Calculated properties

[transition-state theory on r²SCAN-D4//PBE0-D3(BJ)] gas-phase reaction PF3 + H2O → PF2(OH) + HF (remark: not checked against measurements; the barrier from the reactants' complex may be much higher): log10 of the effective first-order rate constant in s⁻¹ for 100 Pa of coreactant at 200 °C = -11.0, log10 of the effective first-order rate constant in s⁻¹ for 100 Pa of coreactant at 300 °C = -8.6, log10 of the effective first-order rate constant in s⁻¹ for 100 Pa of coreactant at 400 °C = -6.9